Formula  System  Method  Remark  Mean initial-state Zn 2p core-level shift (CLS), referenced to the average BE inside the a-InGaZnO<sub>4</sub> [eV]  Minimum Zn 2p binding energy shift without final-state screening, measured from the average line inside the amorphous InGaZnO<sub>4</sub> [eV]  Maximum initial-state Zn 2p XPS chemical shift, measured from the mean peak position inside the amorphous InGaZnO<sub>4</sub> [eV]
bilayer model 2 of a-SiO<sub>2</sub> on top of a-InGaZnO<sub>4</sub>  model's 12 Zn atoms bonded to four O in the amorphous InGaZnO4 in a stack  PBEsol on HSE06 geometries  atoms' shifts narrowly missed their lab check; one small model of the interface  0.25  -0.07  0.53